Calculations on the (11-20) La2FeCoO6 surface (space group No. 148) (10.9 Å film) with HSE12 yield a net moment of 0.60 μB/atom. With DFT (PBEsol), we obtain for the (11-20) Co2NiCu surface (space group No. 160) (7.4 Å film) a net moment of 1.00 μB/atom. With BLYP, we obtain for the (0 0 1) Hf2CoNi6 surface (space group No. 12) (17.8 Å film) a net moment of 0.13 μB/atom. With DFT (PBEsol), we obtain for the (1 1 0) Co2NiGa3 surface (space group No. 123) (3.9 Å film) a net moment of 0.38 μB/atom. Calculations on the (1 1 1) L12 Fe3Ge surface (6.2 Å film) with DFT (PBEsol) yield a net moment of 1.65 μB/atom. Calculations on the (11-20) NiCu3 surface (space group No. 166) (3.7 Å film) with DFT (r2SCAN) yield a net moment of 0.16 μB/atom. With DFT (PBEsol), we obtain for Mg2InRu3Co6C3 (space group No. 12) a net moment of 0.29 μB/atom. Calculations on the (0 0 1) CoPt2 surface (space group No. 63) (5.7 Å film) with DFT-LDA yield a net moment of 0.84 μB/atom. Calculations on the (11-20) MnHgTe2 surface (space group No. 166) (3.8 Å film) with DFT (r2SCAN) yield a net moment of 1.25 μB/atom. Calculations on VRuTe3 (space group No. 148) with BEEF-vdW yield a net moment of 0.33 μB/atom. With N12, we obtain for Hf2Co6B (space group Fm-3m) a net moment of 0.28 μB/atom. Calculations on a (11-20)-oriented slab of CsReCl6 (about 14 Å thick (on the ordered crystal's own axes), with F for the outermost Cl) with hybrid DFT (HSE06) yield a net moment of 0.25 μB/atom.